Calculated properties

| Compound | Space group | Case | Functional | Remark | Result |
|---|---|---|---|---|---|
| tetragonal Y$_{2}$Pd$_{2}$Ga | P4/mbm | neutral $\mathrm{Pd_{Ga}}$, 30-atom cell | r2SCAN meta-GGA | - | density of states within about 0.4 eV of the Fermi level 0.535 states/eV per atom |
| BaSrCd2Hg2 | Imm2 | - | r2SCAN+rVV10 | doubtful: it includes the strain energy of another functional's geometry | formation energy -0.4 eV per atom |
| orthorhombic TaNbMo$_{2}$S$_{8}$ | Pmm2 | neutral $\mathrm{Ta_{Mo}}$ (site 2 of 2), 24-atom cell | rVV10 | - | mean outward shift of the defect site's first shell of neighbours 0.022 Å; largest shift of a host atom 0.023 Å |
| monoclinic Zr$_{3}$TiO$_{8}$ | Pm | - | HSE06 hybrid DFT | - | median energy of the optical transitions 9.641 eV |
| MoCoNi | P3m1 | - | r2SCAN meta-GGA | - | density of states within about 0.2 eV of the Fermi level 1.137 states/eV per atom; mean Fermi velocity 3.246 10⁵ m/s; spin polarisation near the Fermi level -30.58 %; largest spin moment on one atom 1.581 μB |
| CsBr | P63/mmc | (10-10) surface, 12.9 Å film | rMS-RPBEl | - | electron affinity 0.5 eV |
| YRhAu2 | P4/mmm | Sr substituting for Y, 1 in 8 | r2SCAN+SOC | doubtful | substitution energy 1.6 eV |
| full-Heusler MnCo$_{2}$Al | - | - | GGA-PBEsol | - | spin polarisation near the Fermi level 68.58 %; largest spin moment on one atom 2.588 μB |
| rhombohedral MgZnSeTe | R3m | - | HSE06 hybrid DFT | - | calculated widest gap near the Fermi level 2.468 eV; calculated gap between filled and empty levels 2.468 eV |
| La4Cu2O | I4/mmm | (100) surface, 7.4 Å film | HISS | - | work function 2.6 eV |
| monoclinic CaPdRhGeP | C2 | - | BEEF-vdW | - | calculated band gap 0.0 eV |
| orthorhombic Y$_{2}$Sc$_{3}$InN$_{6}$ | Pmm2 | neutral $\mathrm{Va_{Y}}$ (site 1 of 2), 24-atom cell | r2SCAN meta-GGA | - | mean outward shift of the defect site's first shell of neighbours 0.109 Å; largest shift of a host atom 0.133 Å |
| rhombohedral Sc$_{4}$C$_{2}$F (11-20) surface | R-3m | 4.9 Å film | r2SCAN meta-GGA | - | surface energy 1.8 J/m² |
| Ca3Pd2Au | Cmmm | (010) surface, 7.4 Å film | r2SCAN meta-GGA | - | work function 3.0 eV |
| monoclinic BiSbOS$_{2}$ | Cm | - | r2SCAN meta-GGA | - | mean distance from Bi to its 3 nearest neighbours 2.450 Å; mean distance from Sb to its 3 nearest neighbours 2.368 Å |
| tetragonal Nb$_{8}$Ir | I4/mmm | - | GGA-PBEsol | - | density of states within about 0.2 eV of the Fermi level 0.779 states/eV per atom |
| tetragonal LaY$_{2}$In$_{9}$ | P4/mmm | $\mathrm{Ta_{Y}}$, 1 in 4 | GGA-PBEsol | - | density of states within about 0.4 eV of the Fermi level 0.456 states/eV per atom |
| Ca2RuGa3 | P63/mmc | (10-10) surface, 9.5 Å film | HSE06 hybrid DFT | - | calculated band gap 0.0 eV |
| monoclinic Mn$_{2}$Hf$_{2}$ZrS$_{8}$ | C2 | - | HSE06 hybrid DFT | - | volume 22 Å³ per atom |
| tetragonal Mg$_{2}$VNi$_{9}$ | P4/mmm | $\mathrm{Ta_{V}}$, 1 in 4 | r2SCAN+rVV10 | doubtful: the average over energy may be far from the value at the Fermi level itself, and can even change the other way | density of states within about 0.4 eV of the Fermi level 0.656 states/eV per atom; spin polarisation near the Fermi level -49.90 % |
| monoclinic PdPtNi$_{3}$GeSi$_{3}$ | Pm | - | GGA-PBEsol | - | reflectance at 589 nm 58.70 %; refractive index at 589 nm 2.953; extinction coefficient at 589 nm 3.602; refractive index at 193 nm 1.802; extinction coefficient at 193 nm 2.386 |
| monoclinic ScAlNb$_{2}$O$_{8}$ | Cm | neutral $\mathrm{Va_{O}}$ (site 3 of 8), 36-atom cell | r2SCAN meta-GGA | - | largest shift of a host atom 0.246 Å |
| rhombohedral Pd$_{8}$AuSn$_{6}$ (10-11) surface | R-3 | 12.4 Å film | GGA-PBEsol | - | mean distance to the nearest neighbour 2.632 Å; distance between the film's outermost nuclei 11.10 Å; shortest distance between two atoms 2.553 Å |
| monoclinic PtSeTe | P2$_{1}$/m | neutral $\mathrm{Pt_{Te}}$, 24-atom cell | GGA-PBEsol | - | mean outward shift of the defect site's first shell of neighbours -0.096 Å; largest shift of a host atom 0.540 Å |
| MgCu2Se2 | - | (11-20) film, about 8 Å thick (on the ordered crystal's own axes) | HSE06 hybrid DFT | - | ionization energy 5.4 eV |
| MgAgSn | I4/mmm | (110) surface, 9.0 Å film | HSE06 hybrid DFT | - | work function 4.0 eV |
| tetragonal ZrTa$_{2}$NbN$_{4}$ (110) surface | P4mm | 11.0 Å film | HSE06 hybrid DFT | doubtful: it includes the strain energy of another functional's geometry | surface energy 1.3 J/m² |
| tetragonal Cd$_{5}$S$_{4}$Se (100) surface | I-4 | 18.6 Å film | PET-MAD-S 1.6 (machine-learned potential) | - | surface energy 0.8 J/m² |
| tetragonal Hf$_{3}$ZrIn$_{4}$N$_{8}$ | I4mm | - | r2SCAN+SOC | doubtful: it includes the strain energy of another functional's geometry | energy of mixing from HfInN2 and ZrInN2 in the P4/nmm structure -0.608 meV/atom |
| tetragonal Pd$_{5}$GaP | P4/mmm | $\mathrm{Al_{Ga}}$, 1 in 4 | BEEF-vdW | - | substitution energy -0.6 eV |
| tetragonal W$_{4}$Mo | I4/m | - | HLE17 | - | density of states within about 0.4 eV of the Fermi level 0.591 states/eV per atom |
| BaAl4SeS6 | P1 | middle pair | DD-RSH-CAM | - | calculated widest gap near the Fermi level 4.740 eV; calculated gap between filled and empty levels 4.740 eV |